{"formula": "zinc blende GeSi", "case": "Mn interstitial (Mn_i)", "xc": "DD-RSH-CAM", "nearest-neighbour Mn–Si distance, charge state +2 [angstrom]": 2.51, "nearest-neighbour Mn–Si distance, charge state +1 [angstrom]": 2.46, "nearest-neighbour Mn–Si distance, charge state 0 [angstrom]": 2.46}
{"formula": "GeSi3", "sg": "P-4m2, No. 115", "case": "Si-site Mn (MnSi), ordered alloy, Wyckoff 2g, site coordination 2 Si + 2 Ge, d_avg = 2.38 Å", "xc": "HSE06", "nearest-neighbour Mn–Si distance, charge state +1 [angstrom]": 2.50, "Mn off-site displacement, q = +1 [angstrom]": 0.01, "nearest-neighbour Mn–Si distance, charge state 0 [angstrom]": 2.43, "Mn off-site displacement, q = 0 [angstrom]": 0.10, "nearest-neighbour Mn–Si distance, charge state -1 [angstrom]": 2.43, "Mn off-site displacement, q = -1 [angstrom]": 0.07}